With B3LYP-D4/C-PCM, we obtain for the second intermediate in the aqueous cleavage of the Ge-O bond of Ge(OGeH3)2(OH)-OGeH3 (a cluster model of GeO2) by HF (3 further explicit waters, etchant at 1 mol/L, associative path; at this point: adduct) a Ge(central)–O(leaving) bond length of 1.774 Å, a d(Ge–F) of the new bond of 1.868 Å and an entering group–reaction centre–leaving group bond angle of 93 degrees.

With B3LYP-D4/C-PCM, we obtain for the first transition state in the aqueous cleavage of the Ge-O bond of Ge(OH)3-OGe(OH)3 (a cluster model of GeO2) by F⁻ (6 further explicit waters, etchant at 1 mol/L, associative path; at this point: Ge-F forms) a Ge(central)–O(leaving) bond length of 1.794 Å, a magnitude of the imaginary wavenumber of 136 1/cm, a germanium–fluorine separation along the forming bond of 2.437 Å and an angle between the forming bond and the leaving-group bond of 83 degrees.